compound  space group  method  remark  result
RbWF6  R-3  DFT (LDA)  without LO-TO splitting  top zone-centre optical mode 698 cm^-1
Sb4Se4I3Cl  Cm  r²SCAN+D3(BJ)  -  average distance from Cl to its 3 nearest neighbors 2.884 Å; average distance from I to its 3 nearest neighbors 3.171 Å